Formula  Case  Theory  Remark  Harmonic frequency [cm-1]
α-cristobalite SiO2(101) surface with 4.9 single silanol groups per nm²  band of the skeletal bend at CH bonded to two C and Ru (mixed with the bend of CH bonded to two C and Ru; skeletal bend at Ru bonded to five C and two O; the higher in wavenumber of 2 such; one mode per cell) at the reacting site before the step O-Ru(C5H5)* + HCOOH → O-Ru(O2CH)* + CpH (earlier: RuCp2 binds at O-H and loses Cp as CpH), 1.6 nm² surface cell  r2SCAN+rVV10  such values missed their lab check in r2SCAN+rVV10  824